DFT results

r2SCAN run on MgNiPdSn (F-43m, cubic) finished: E_form = -0.42 eV per atom
r2SCAN run on hexagonal KLaF4 (P-6, hexagonal) finished: E_form = -4.02 eV per atom
r2SCAN run on Ti2SnO5 (P21/c) finished: E_form = -2.78 eV per atom
PBEsol run on Li2MoOsAl4 (P4/mmm) finished: E_form = -0.19 eV per atom
r2SCAN run on CsPbBrF2 (P4mm, tetragonal) finished: E_form = -2.28 eV per atom
r2SCAN+D4 run on β-HfNI finished: E_form = -1.64 eV per atom
PBEsol run on KPt2 (Pmma) finished: E_form = -0.18 eV per atom
r2SCAN run on Tl3NbO4 (P-3) finished: E_form = -1.71 eV per atom
r2SCAN+rVV10 run on TlTe4 (I4/mmm, tetragonal) finished: E_form = -0.02 eV per atom
r2SCAN run on ZnBr2O4 (I-42d, tetragonal) finished: E_form = -0.17 eV per atom
r2SCAN run on Ca2SiC2 (Ibam) finished: E_form = -0.10 eV per atom
r2SCAN+rVV10 run on CsAgIBr (Cmcm, orthorhombic) finished: E_form = -1.14 eV per atom
r2SCAN run on Eu2OsRh4B4 (Fmmm, orthorhombic) finished: E_form = -0.63 eV per atom
r2SCAN+rVV10 run on Zn14As2S17 (Cm) finished: E_form = -0.81 eV per atom
r2SCAN run on LiBO2 (P2_1/c, monoclinic) finished: E_form = -2.55 eV per atom; vs experimental value: formation enthalpy = -1032.2 kJ/mol (298.15 K)
r2SCAN run on RaPd2As (P4/nmm, tetragonal) finished: E_form = -0.74 eV per atom